{"compound": "In2SnO5", "space_group": "Cmcm", "method": "hybrid DFT (HSE06)", "calculated width of the largest electronic gap close to E_F [eV]": 2.984, "calculated HOMO-LUMO gap [eV]": 2.984}
{"compound": "TaV₂Si₆", "space_group": "C222", "system": "tungsten atom occupying a tantalum lattice site, substitution level 1/4", "method": "DFT (PBEsol)", "substitutional energy [eV]": 0.32}